MACE-MPA-0 (machine-learned potential) run on orthorhombic In3GaTe2Se2 (space group F222), +0.75% equibiaxial strain in (010) finished: volume = 30.8 Å³ per atom
GGA-PBEsol run on monoclinic Pb2ZrHfO6 (space group Pm) finished: energy of formation = -2.61 eV per atom
GGA-PBE run on tetragonal GdErV2O8 (space group I-4m2) finished: density of states within about 0.4 eV of the Fermi level = 0.376 states/eV per atom, spin polarisation near the Fermi level = -99.92 %, largest spin moment on one atom = 6.822 μB
GGA-PBEsol run on rhombohedral InGaScAlO6 (space group R3) finished: volume = 10.6 Å³ per atom